Co3SeS5 (P21, No. 4) by the study of a magnetic slab (r²SCAN) => surface enhancement of the magnetic moment of the most magnetic element 0.03 μB
cobalt titanium silicide (Co2TiSi) (Fm-3m, No. 225) by the study of a magnetic slab (r²SCAN) => surface enhancement of the magnetic moment of the most magnetic element -0.38 μB